Calculated properties

* an O vacancy in amorphous Ga-Sn-Zn oxide (Ga:Sn:Zn = 1:2:4), Fermi level at the conduction band minimum, against ½O2: HSE06 (remark: a learned potential made the glass; not checked against measurements) σ of the defect formation energy E^f over all sampled sites for q = +2 0.89 eV
* interstitial H in amorphous Sn-Zn oxide (Sn:Zn = 2:1), Fermi level at the conduction band minimum, against ½H2: HSE06 (remark: a learned potential made the glass; not checked against measurements; some of its traps are shallow in r2SCAN, and may ionise in a larger cell) σ of the defect formation energy E^f over all sampled sites for q = -1 0.59 eV
* oxygen vacancy in 1:1:1 amorphous In-Ga-Sn oxide (In:Ga:Sn cation ratio), Fermi level at the conduction band edge, relative to ½O2: HISS (remark: a learned potential made the glass; not checked against measurements; some of its traps are shallow in r2SCAN, and may ionise in a larger cell) σ of the defect formation energy E^f over all sampled sites for q = 0 0.68 eV
* N_O defect in a-Ga-Zn-O (Ga/Zn = 1/2), Fermi level at the conduction-band minimum, relative to ½N2 and ½O2: HISS (remark: a learned potential made the glass; not checked against measurements, and a related check on crystals missed) σ of the defect formation energy E^f over all sampled sites for q = +1 0.49 eV, σ of the defect formation energy E^f over all sampled sites for q = -1 0.37 eV
* interstitial hydrogen in amorphous indium niobium oxide (In:Nb = 5:1), Fermi level at the conduction band edge, relative to ½H2: HISS (remark: a learned potential made the glass; not checked against measurements; single trapped electrons weren't searched, and may be lower in hybrids; some of its traps are shallow in r2SCAN, and may ionise in a larger cell) σ of the defect formation energy E^f over all sampled sites for q = -1 0.43 eV
* vacancy-trapped H atom on an O site in amorphous In–Ga–Sn–Zn–O, In:Ga:Sn:Zn = 2:1:1:2, Fermi level at the conduction-band minimum, relative to ½O2 and ½H2: HSE06 (relaxed in HSE06) (remark: a learned potential made the glass; not checked against measurements) σ of the defect formation energy E^f over all sampled sites for q = +1 0.48 eV
* V_O filled by one H in amorphous In-Y-O, In:Y = 5:1, Fermi level at the conduction-band minimum, relative to ½O2 and ½H2: HSE06 (relaxed in HSE06) (remark: a learned potential made the glass; not checked against measurements; some of its traps are shallow in r2SCAN, and may ionise in a larger cell) σ of the defect formation energy E^f over all sampled sites for q = -1 0.38 eV
* Cl_O defect in a-In-Ga-O (In/Ga = 1/5), Fermi level at the conduction-band minimum, relative to ½Cl2 and ½O2: HSE06 (relaxed in HSE06) (remark: a learned potential made the glass; not checked against measurements; some of its traps are shallow in r2SCAN, and may ionise in a larger cell) σ of the defect formation energy E^f over all sampled sites for q = -1 0.59 eV